Simulation summary

1. monoclinic hafnium(IV) oxide, hafnium-site strontium (SrHf), net spin 1 μB at charge -1 and 0 μB at charge -2: DD-r2SCAN (remark: one charge is never the lowest (negative U); such barriers missed their lab check, and real ones can be far lower) classical capture barrier from the configuration-coordinate curves (electron capture at charge -1) 1.37 eV